compound & system & method & remark & result \\
\hline
(0001) surface of β-Si3N4 terminated by NH2 (6.0 nm⁻²) and NH (6.0 nm⁻²) & etch step (*N)2(*NH)SiCl + HF(g) → (*N)2(*NH)SiF + HCl(g) (HF replacing Cl), supercell cross-section 1.50 nm² & rev-vdW-DF2//r²SCAN+rVV10 & not checked against measurements & energy of adsorption before reaction (negative = favourable) -0.77 eV \\
α-quartz SiO2(10-10) with 7.6 vicinal silanols per nm² & reaction O-H* + WF6 → O-WF5* + HF (first ligand exchange), 1.31 nm² cell & r²SCAN+rVV10 & not checked against measurements & ΔE_ads before reaction (negative if bound) -0.38 eV; energy of the separated products relative to the separated reactants 0.19 eV; reaction energy excluding product desorption (separated reactants to adsorbed products) 0.09 eV; E_des (product) 0.10 eV \\
otherwise H-covered cubic SiC(001)-2×1 (3C polytype) & reaction N2(g) → N2* (addition to dangling bonds; one N atom bonds to each site) at the two atoms of one dimer (bare Si and bare Si), periodic surface cell, 1.52 nm² & r²SCAN+rVV10 & not checked against measurements; one of the step's bonds has already formed & ΔE_ads before reaction (negative if bound) -0.27 eV \\
Ge(110), with one F on each top Ge atom & etch step (*Ge)(*GeF)GeF2 + HF(g) → (*GeF)GeF3 + *GeH (HF breaking the Ge-Ge back bond; once the site has reacted with 1 F2), 1.36 nm² cell & HSE06-D3(BJ)//r²SCAN+rVV10 with a ωB97M-V cluster correction & not checked against measurements & energy of adsorption before reaction (negative = favourable) -0.38 eV; reaction energy ΔEr (product relative to isolated reactants) -0.38 eV \\
InN(0001) 2×2 (N adatoms, H-covered) & reaction GaCl3(g) + H* → GaCl2* + HCl(g) (exchange with a surface group; the molecule's Cl atom bonds to the surface group's H atom, and the rest of the molecule stays on the surface) at a surface N adatom, periodic surface cell, 1.30 nm² & rev-vdW-DF2//r²SCAN+rVV10 & not checked against measurements & ΔE_ads before reaction (negative if bound) -2.67 eV; energy of the separated products relative to the separated reactants 0.20 eV \\
hydroxylated wurtzite ZnO(10-10), with 3.0 terminal OH, 3.0 bridging OH and 3.0 H2O per nm² & reaction O-H* + AlCl3 → O-AlCl2* + HCl (first ligand exchange), 1.34 nm² cell & HSE06-D3(BJ)//r²SCAN+rVV10 & not checked against measurements; other bonds change too & ΔE_ads before reaction (negative if bound) -2.74 eV; energy of the separated products relative to the separated reactants -1.87 eV; reaction energy excluding product desorption (separated reactants to adsorbed products) -2.19 eV; E_des (product) 0.32 eV \\
ZrO2(001) (monoclinic phase, bare surface) & etch step CH2F2(g) → CH2F (on 1 O and 1 Zr) + F (on 2 Zr), with the surface's Zr-O parted (CH2F2 breaking its C-F bond), 1.07 nm^2 surface supercell & HSE06-D3(BJ)//r²SCAN+rVV10 & not checked against measurements; the surface is metastable, as it has a lower form & adsorption energy of the reactant in the initial state, negative when bound -0.63 eV; ΔE from the separated reactants to the product -3.30 eV \\
Si(111) with a monolayer of H (one on each outermost Si atom) & etch step (*Si)SiI3 + HF(g) → *SiH + SiI3F(g) (HF breaking the last Si-Si back bond), supercell cross-section 1.15 nm² & HSE06-D3(BJ)//r²SCAN+rVV10 & not checked against measurements & energy of adsorption before reaction (negative = favourable) -0.20 eV; ΔE_rxn with reactants and products at infinite separation -0.29 eV; final-state energy relative to the separated reactants (products still adsorbed) -0.83 eV; energy required to desorb the volatile reaction product 0.54 eV \\
otherwise unpassivated AlSb(110) surface & reaction AsH3(g) + Cl* → AsH2* + HCl(g) (exchange with a surface group; the molecule's H atom bonds to the surface group's Cl atom, and the rest of the molecule stays on the surface) at a surface Al atom, neighbouring Sb capped by H, 1.61 nm² simulation cell & HSE06-D3(BJ)//r²SCAN+rVV10 & not checked against measurements & ΔE_ads before reaction (negative if bound) -1.18 eV; energy of the separated products relative to the separated reactants 1.10 eV \\
fluorine-terminated bixbyite-type In2O3(111) with a F surface density of 3.4 nm⁻² & ligand transfer F* + HBr → Br* + HF, which hands Br to a top In atom (originally bonded to 3 O and 3 F), 1.78 nm^2 surface supercell & ωB97M-V//r²SCAN+rVV10 & not checked against measurements; the reagent may bind far more strongly at the surface's O & adsorption energy of the reactant in the initial state, negative when bound -0.25 eV \\